DFT results

formula  space group  method  remark  formation energy per atom [eV/atom]
trigonal Bi2 Cl1 I1 S2  P3m1  PBEsol+D3  doubtful: it includes the strain energy of another functional's geometry  -0.7
orthorhombic In2 Mg3 Si3  Immm  PET-OMAD-S (machine-learned potential)  -  0.0
NaHgN3O6  R3  MACE-MPA-0 (machine-learned potential)  -  -0.6
cubic In1 O6 Pb1 Sb1 Sr1  F-43m  DFT-HSE06  -  -1.8
hexagonal Cs1 Rb1 S4 Sc2  P-6m2  TM  -  -1.9
SnC12Si  R3m  DFT-r2SCAN  -  0.7
cubic Pt2 Zn1  Fd-3m  r²SCAN+SOC  -  0.0
monoclinic Pb5 S5 Se2 Zn2  Cm  SevenNet-l3i5 (machine-learned potential)  -  -0.6
monoclinic Al1 In4 Mg4  Cm  PET-OMAD-S (machine-learned potential)  -  0.0
tetragonal Co1 Ir1 Ti6  I4/mmm  DFT-r2SCAN  doubtful: it includes the strain energy of another functional's geometry  -0.4
orthorhombic Co2 Mn1 Ni5  Cmmm  DFT-PBEsol  -  0.0
tetragonal Cl1 Gd1 O4 Sb2  P4/mmm  MACE-MPA-0 (machine-learned potential)  -  -2.2
trigonal Hf2 Pt1 Se10 Zr2  P3m1  vdW-DF-C09  doubtful: it includes the strain energy of another functional's geometry  -1.2
tetragonal Au4 W1  I4/m  SevenNet-l3i5 (machine-learned potential)  -  0.4
tetragonal Ag1 Ca1 Ga3  I-4m2  r²SCAN+SOC  -  -0.4
rhombohedral Bi1 Cl6 In1 Rb2  R3  DFT (LDA)  doubtful: it includes the strain energy of another functional's geometry  -1.5